{"formula": "reaction SiI* → I* + Si* on Si/Ti-terminated C54-TiSi2(131) (axes a < b < c)", "xc": "RPBE//rev-vdW-DF2", "remark": "the surface itself rearranges", "activation energy from the adsorbed reactant [eV]": 0.22}
{"formula": "Mo_i in amorphous Ru37Ta37N26", "case": "relaxed from the largest voids, site-averaged", "xc": "RPBE on r²SCAN geometries", "remark": "not checked against measurements; a learned potential made the glass", "E_sol vs. bulk Mo [eV]": 1.20}
{"formula": "amorphous In-Ga-Zn oxide (In:Ga:Zn = 1:1:4)", "case": "O atom (neighbours Zn at 1.94 Å (which has 4 O), Zn at 1.96 Å (4 O), Zn at 1.97 Å (4 O), Zn at 2.05 Å (5 O)), defect-free, quenched sample 4, 1 eV broadening, energy scale calibrated to ZnO's measured peak", "xc": "r²SCAN with a full core hole", "remark": "not checked against measurements; a learned potential made the glass", "O K-edge absorption cross section at the 1st of 3 peaks [Mb]": 0.98, "peak absorption cross section at the oxygen K edge (2nd peak out of 3) [Mb]": 0.85, "photoabsorption cross-section σ at the 3rd of 3 O K-edge peaks [Mb]": 0.50}
{"formula": "SiH2Br adsorbed on Si-terminated ZrSi2(021) (axes c < a < b)", "xc": "RPBE//rev-vdW-DF2", "remark": "the same calculation in rev-vdW-DF2 missed its lab check", "E_form (ref. SiH4(g), HBr(g), H2(g)) [eV]": -1.26}
{"formula": "adsorbate-free AlN(11-20)", "case": "reaction Zn (adatom) + Al (top layer) → Zn (top layer) + Al (adatom) (an adatom's exchange into the top layer), in-plane supercell area 1.07 nm²", "xc": "transition-state theory on rev-vdW-DF2//r²SCAN+rVV10", "remark": "not checked against measurements", "log10 of k in 1/s for the activated step at a temperature of 1100 °C": 2.8, "log10 of k in 1/s for the activated step at a temperature of 1350 °C": 4.3, "log10 of k in 1/s for the activated step at a temperature of 1600 °C": 5.5}
{"formula": "bare Ru(0001)", "case": "reaction HCOOH → O2CH* + H* (by O-H scission), 1.01 nm² cell", "xc": "optB88-vdW//r²SCAN+rVV10", "remark": "r2SCAN+rVV10 missed its lab check on barriers", "Ea from the adsorbed state [eV]": 0.34, "apparent barrier (transition state vs. separated reactants) [eV]": -0.50}
{"formula": "low-density non-crystalline InGaZnO4 (mass density 5.53 g/cm³)", "case": "Zn atom (bonded to 4 O at 1.90 to 2.10 Å), quenched sample no. 7, free of defects", "xc": "r2SCAN meta-GGA", "remark": "such values missed their lab check; a learned potential made the glass", "⁶⁷Zn NMR quadrupolar coupling parameter C_Q [MHz]": 24.7, "EFG asymmetry parameter η": 0.65}
{"formula": "V2N", "sg": "P-31m", "case": "Al migration by the interstitial mechanism", "xc": "optB86b-vdW on r²SCAN geometries", "remark": "not checked against measurements", "in-plane migration barrier, (001) plane [eV]": 1.40, "Em (3D) [eV]": 1.68, "formation energy of the highest transition state for Al migration, referenced to bulk Al [eV]": 6.53}